DFT results

Formula  Symmetry  Theory  Formation energy per atom [eV per atom]
Bi2AlTe2Br5  P-1  r2SCAN+D4  -0.82
Fe4O(BO3)3  P1  r2SCAN+U  -2.06
Mn2MoN3  P63/mmc  DFT (r2SCAN)  -0.61
ThZnAs2  P3m1  DFT (r2SCAN)  -0.86
LiMgPdH6  F-43m  DFT-PBE  -0.11
NbSe2  P63/mmc  DFT (LDA)  -0.90
MnGe  P213  DFT-PBE  -0.09
VBe12  I4/mmm  DFT-PBE  -0.10